Computed values

HSE06+D3(BJ) run on Zr3Sn2S5Se5 [P3m1] finished: computed lowest direct band-gap energy E_dir = 1.633 eV, hole eff. mass (directional harmonic avg.) = 0.284 m_e
BLYP run on Co2FeZn intermetallic [P4/mmm] finished: N(E) within ~0.2 eV of E_F = 0.979 states/eV per atom, mean Fermi velocity ⟨v_F⟩ = 2.136 10⁵ m/s, spin polarization ratio near the Fermi energy = -58.56 %, maximum atom-resolved spin moment = 2.734 μB
r²SCAN run on ZnInGaSe3Te [P1] finished: lowest q = 0 optical phonon frequency ν_opt (minus sign if imaginary) = 64.53 cm^-1, mean high-frequency relative permittivity = 7.164, polarization-averaged long-wavelength refractive index = 2.677
GGA-PBEsol run on LuNbAl4 intermetallic [F-43m] finished: enthalpy of formation = -0.39 eV per atom
GGA-PBEsol run on Sb6WO12 [R-3] (remark: doubtful) finished: effective mass of electrons = 0.96 m_e
BEEF-vdW run on La6As3P [Cm], +0.5% uniaxial strain along [100] finished: cell volume per atom = 33.5 A^3/atom
DFT-LDA run on scheelite-type BaWO4 (remark: doubtful: it includes the strain energy of another functional's geometry) finished: enthalpy of formation = -2.94 eV per atom [measured: formation enthalpy -407.7 kcal/mol (298 K)]
HISS run on BaLu2ZnSe5 [I4/mcm] finished: computed bandgap = 1.75 eV
PET-MAD-S 1.6 (machine-learned potential) run on Ga2Al2PBi3 [R3m] finished: lowest q = 0 optical phonon frequency ν_opt (minus sign if imaginary) = 32.57 cm^-1
HSE06+D3(BJ) run on Au4S4I3Br [P1] finished: computed bandgap = 0.85 eV
r²SCAN run on ScTi2B6 (scandium titanium boride) [P6/mmm] finished: electrical resistivity at 300 K = 6.7 μΩ-cm
PET-MAD-S 1.6 (machine-learned potential) run on Nb4N5 [I4/m], -0.8% biaxial strain in the (001) plane finished: strain-induced change in total energy = 2.439 meV atom⁻¹, mean in-plane stress (negative in compression) = -4.527 GPa
PET-OMAD-S (machine-learned potential) run on Ag2HgGeSSe3 [Cm], -0.5% biaxial strain in the (001) plane finished: cell volume per atom = 24.8 A^3/atom
GGA-PBEsol run on PtAl4Ge [P4/mmm] finished: enthalpy of formation = -0.46 eV per atom
PET-OMAD-S (machine-learned potential) run on In2SnSe [I-42d] finished: bulk modulus K = 39 GPa
r2SCAN+D4 run on ZnCdSe2 (zinc cadmium selenide) [P3m1], 3:3 superlattice finished: cell volume per atom = 25.4 A^3/atom